First-principles data

crystal & symmetry & theory & result \\
\hline
lead gallium uranium chloride PbGa₂UCl₈ & No. 10 & HSE & theoretical band gap E$_g$ 2.59 eV \\
Pt$_2$Ag$_8$Au & C2/m & r²SCAN & number of electrons in occupied 5d states per Pt atom 9.3; E$_F$-referenced center of mass of the occupied Pt 5d partial DOS -2.38 eV; number of electrons in occupied 4d states per Ag atom 9.9; E$_F$-referenced center of mass of the occupied Ag 4d partial DOS -4.63 eV; number of electrons in occupied 5d states per Au atom 9.8; E$_F$-referenced center of mass of the occupied Au 5d partial DOS -4.34 eV \\
BaNiN & P4/mmm & r²SCAN & width of the energy range where the principal components of Re ε differ in sign 0.71 eV; average interband contribution to Im(ε) in the 800–2500 nm range 5.6 \\
Ti4MoRu3 & P4/mmm & r²SCAN & Ti 3d PDOS at E$_F$ (states/eV/Ti atom) 0.43; Mo 4d PDOS at E$_F$ (states/eV/Mo atom) 1.30; Ru 4d PDOS at E$_F$ (states/eV/Ru atom) 0.24 \\
C15H10BrFO2S & P-1 & r2SCAN+rVV10 & conduction-band effective mass at 27° from [111] 2.4 m₀; conduction-band effective mass at 5° from [1$\bar{1}$1] 3.5 m₀; conduction-band effective mass at 25° from [10$\bar{1}$] 12 m₀ \\
AlVO$_4$ & P6$_3$mc & r²SCAN & electron DOS effective mass 7.1 m₀; 300 K effective density of conduction-band states N$_C$ 4.8e+20 per cm³; energy separation to the next conduction band 0.07 eV; hole effective mass m$_h$* 2.4 m₀; density of states effective mass of holes 11 m₀; N$_v$ at 300 K 9.5e+20 per cm³ \\
Cs$_2$Ce$_2$MgSe$_6$ & C2/m & r2SCAN+rVV10 & m$_h$* along b 1.9 m₀; hole eff. mass (a direction) 2.2 m₀; hole effective mass m$_h$* normal to the (001) plane 11 m₀ \\
La$_6$ZnAl$_5$ & Cmmm & r²SCAN & wavelength at the reflectance minimum 600 nm; reflectivity at the dip 55 % \\
Ti$_2$Mn$_2$Ir$_2$AlSi & P$\bar{4}$m2 & r²SCAN & ħω_p 0.56 eV; rms electron group velocity at E$_F$ 1.68 ×10⁵ m/s; ρ$_{0λ}$ product 316 ×10⁻¹⁶ Ω m²; plasma frequency along the direction where it is lowest 0.50 eV; maximum plasma frequency 0.58 eV; figure of merit ρλ along the optimal transport axis 277 ×10⁻¹⁶ Ω m² \\
Y$_2$MgPt$_4$Zn$_3$ & P$\bar{4}$m2 & r²SCAN & resistivity × MFP, worst axis 15.3 ×10⁻¹⁶ Ω m² \\
La$_3$CmO$_7$ & Cmcm & HSE & theoretical minimum direct band gap 1.19 eV; bandgap calculated with spin–orbit coupling (SOC) 1.18 eV \\
SrFeRhSi$_2$ & I$\bar{4}$m2 & r²SCAN & mean atomic spin moment of iron including its induced spin density 1.69 μB \\
Cd$_3$(PO$_4$)$_2$ & P2$_1$/c & r²SCAN & main component V$_{zz}$ of the EFG tensor at P -0.70 ×10²¹ V/m²; asymmetry parameter of the electric field gradient at P 0.54 \\
Cu(NH$_3$)Cl & I2$_1$3 & HSE & theoretical band gap E$_g$ 3.66 eV \\
Re$_2$O$_3$Cl$_7$ & P2$_1$/c & r2SCAN+rVV10 & ΔH$_f$ -1.13 eV atom⁻¹ \\
FeRhCu & P4/nmm & r²SCAN & mean Bader charge on iron atoms 0.41 e; mean Bader charge on rhodium atoms -0.51 e; mean Bader charge on copper atoms 0.09 e \\